First-principles data

r2SCAN+U predicts that a (10-1)-oriented surface of monoclinic O6TaTiTl (P21/c) has a surface energy of 0.9 J/m².
r2SCAN+rVV10 gives a (114)-oriented surface of tetragonal AuCs2H2 (I4/mmm) a surface energy of 0.3 J/m².